First-principles data

DD-r²SCANH with spin-orbit coupling run on RbAgCl2 (R-3m) finished: smallest vertical gap relative to the band gap Eg, both from DD-r2SCANH = 0.33 eV
DD-r²SCANH with spin-orbit coupling run on cesium gold hydride (CsAuH2) (#123) finished: smallest vertical gap relative to the band gap Eg, both from DD-r2SCANH = 0.76 eV